Calculated properties

NbFeGe(010) surface in Pnma, t_film = 7.6 Å; PET-OMat-S (machine-learned potential); surface energy γ: 2.13 J m⁻²
HfFeRhAl in F-43m, (110) surface, 6.5 Å film; PBEsol; surface energy γ: 2.41 J m⁻²
LiTl2GaF6(11-20) surface in P-3m1, t_film = 11.7 Å; HSEsol (remark: doubtful: it includes the strain energy of another functional's geometry); surface energy γ: 0.07 J m⁻²
BaMnRuP2(100) surface in I-4m2, t_film = 7.8 Å; WC (remark: doubtful: it includes the strain energy of another functional's geometry); surface energy γ: 1.55 J m⁻²
Cs2SnCl4Br2(100) surface in I4/mmm, t_film = 15.0 Å; HSE06; surface energy γ: 0.08 J m⁻²
Cr2O3 (chromia) in Immm, (010) slab, t_film = 3.9 Å; PBEsol (remark: not the ground state); surface energy γ: 1.02 J m⁻²
WAlO4(100) surface in Cmmm, t_film = 12.7 Å; r2SCAN+SOC; surface energy γ: 2.26 J m⁻²
V5RhPt4 in P4/mmm, (110) surface, 5.7 Å film; PBEsol; surface energy γ: 2.94 J m⁻²
InGa2As3(100) surface in C2, t_film = 12.3 Å; HSE06; surface energy γ: 0.60 J m⁻²
VSn in I4/mmm, (001) surface, 14.8 Å film; r2SCAN; surface energy γ: 0.64 J m⁻²
ZrNi3Zn2 in P-3m1, (10-10) surface, 3.6 Å film; PBEsol; surface energy γ: 1.93 J m⁻²
Ti2N (dititanium nitride) in P-31m, (10-10) slab, t_film = 11.8 Å; HISS (remark: doubtful: it includes the strain energy of another functional's geometry); surface energy γ: 2.37 J m⁻²
Ti2PdCu2(110) surface in P4/nmm, t_film = 4.5 Å; HSEsol (remark: doubtful: it includes the strain energy of another functional's geometry); surface energy γ: 1.94 J m⁻²
In2GaN3(10-10) surface in P-3m1, t_film = 8.3 Å; PBEsol; surface energy γ: 1.94 J m⁻²
ZnO (zinc oxide) in I4cm, (110) slab, t_film = 13.5 Å; rigid-ion Morse (force field); surface energy γ: 1.01 J m⁻²
Cu3Zn(111) surface in Pm-3m, t_film = 8.4 Å; MACE-MPA-0 (machine-learned potential); surface energy γ: 1.08 J m⁻²
CaScPt2Ga2(11-20) surface in P-3m1, t_film = 8.7 Å; optB88-vdW (remark: doubtful: it includes the strain energy of another functional's geometry); surface energy γ: 1.44 J m⁻²
Ta (tantalum) in Im-3m, (001) slab, t_film = 11.5 Å; r2SCAN+SOC; surface energy γ: 2.72 J m⁻² [measured: Ta (bcc, Im-3m): mean surface energy 2.8 J/m²]
Gd2Ge2O7 (gadolinium pyrogermanate) in C2/m, (110) slab, t_film = 11.1 Å; r2SCAN (remark: doubtful: it includes the strain energy of another functional's geometry); surface energy γ: 0.95 J m⁻²
Ta5Mo4Pt(110) surface in P4/mmm, t_film = 9.1 Å; PBEsol; surface energy γ: 2.74 J m⁻²
ZrAg2(100) surface in I4/mmm, t_film = 5.3 Å; r2SCAN; surface energy γ: 1.60 J m⁻²
Ti8Ir2Ga(001) surface in C2/m, t_film = 11.9 Å; r2SCAN; surface energy γ: 2.54 J m⁻²
BeZn4S5(11-20) surface in R3m, t_film = 3.7 Å; r2SCAN; surface energy γ: 0.41 J m⁻²
HfTaNb(100) surface in I4mm, t_film = 5.0 Å; PET-MAD-S 1.6 (machine-learned potential); surface energy γ: 2.33 J m⁻²